First-principles data

Q: What does r2SCAN give for zinc on the aluminum site (Zn$_{\mathrm{Al}}$) in cubic TaRuCoAl [F-43m] (site fraction 1/8)?
A: The cell parameter a is 6.054 Å, the mean distance between the dopant and its 8 nearest neighbours is 2.642 Å and the ΔV$_{atom}$/V$_{atom}$ is -0.294 %.

Q: What does HSE06 give for neutral antisite silicon on the titanium sublattice (Si$_{\mathrm{Ti}}$) in orthorhombic TiSi$_{4}$C$_{5}$ [Imm2] (50 atoms per supercell)?
A: The calculated largest spacing between adjacent energy levels near the Fermi level is 2.138 eV and the calculated ε(lowest unoccupied) − ε(highest occupied) is 2.138 eV.

Task: estimate the DD-r2SCANH result for a neutral indium monovacancy (V$_{\mathrm{In}}$) (site 3 of 3) in monoclinic In$_{3}$Al$_{4}$P$_{6}$As [Cm] (42 atoms per supercell) (remark: doubtful).
Answer: net spin magnetic moment per cell 3 μB

Task: estimate the HSEsol result for a neutral fluorine monovacancy (V$_{\mathrm{F}}$) (site 3 of 4) in tetragonal barium tetrafluorobromate (BaBr$_{2}$F$_{8}$) [I-4] (44 atoms per supercell) (remark: doubtful).
Answer: calculated largest spacing between adjacent energy levels near the Fermi level 2.691 eV

Task: estimate the PBEsol+SOC result for tantalum on the lead site (Ta$_{\mathrm{Pb}}$) in B1 lead sulfide (site fraction 1/16) (remark: doubtful).
Answer: net spin magnetic moment per cell 0.236 μB, largest on-site spin moment 0.104 μB and largest single-atom μ$_{orb}$ (magnitude) 0.060 μB

Q: What does LDA give for Al substituting for Ge in Sc8Ge3BiTe4 [R-3m] (1 in 6)?
A: The electronic DOS in a window of about ±0.4 eV centered on the Fermi energy is 0.345 states/eV per atom.

Task: estimate the HSE06 result for the (110) surface plane of tetragonal Ti$_{3}$Ru$_{2}$Pt [P4/mmm] (8.8 Å thick).
Answer: electronic DOS in a window of about ±0.2 eV centered on the Fermi energy 0.406 states/eV per atom

Task: estimate the vdW-DF3-opt2 result for tetragonal strontium hydride fluoride (SrHF) [P4/nmm].
Answer: calculated largest spacing between adjacent energy levels near the Fermi level 2.748 eV and calculated ε(lowest unoccupied) − ε(highest occupied) 2.748 eV

Q: What does r2SCAN give for orthorhombic Hf$_{3}$Co$_{6}$B$_{3}$SiGe$_{2}$ [Fmm2]?
A: The average distance from Ge to its 5 nearest neighbors is 2.274 Å.

Q: What does HSE06 give for a 2D sheet of monoclinic CaSn$_{2}$Br$_{6}$ [C2/m] (2-layer slab) (remark: doubtful)?
A: The hole effective mass (harmonic mean over directions) is 1.754 m₀.

Task: estimate the r2SCAN result for a neutral phosphorus monovacancy (V$_{\mathrm{P}}$) (next to 4 Mn) in tetragonal La$_{2}$Mn$_{3}$RhP$_{4}$ [P-4m2] (30 atoms per supercell).
Answer: mean outward relaxation of the nearest neighbours around the defect -0.047 Å and maximum host-atom displacement 0.347 Å

Task: estimate the r2SCAN result for a slab model of the (110) surface of TaAuAg (around 8 angstroms thick, outermost silver swapped out for cadmium).
Answer: calculated E$_{gap}$ 0.00 eV

Q: What does r2SCAN+D3(BJ) give for the (100) surface plane of tetragonal Ti$_{5}$Zn$_{2}$Al [I4/mmm] (9.9 Å thick)?
A: The calculated E$_{gap}$ is 0.00 eV.

Q: What does HSE06 give for the (110) surface plane of tetragonal Pt$_{4}$NiAg [P4/mmm] (3.9 Å thick)?
A: The electronic DOS in a window of about ±0.2 eV centered on the Fermi energy is 0.425 states/eV per atom, the spin polarisation of the electronic states near the Fermi level is 5.44 % and the largest on-site spin moment is 1.472 μB.

Task: estimate the r2SCAN result for the (100) surface plane of orthorhombic silver antimony sulfide (AgSbS$_{2}$) [Pnma] (12.4 Å thick).
Answer: γ$_{surf}$ 0.38 J/m²

Task: estimate the PBEsol result for rock-salt strontium polonide.
Answer: calculated E$_{gap}$ 1.41 eV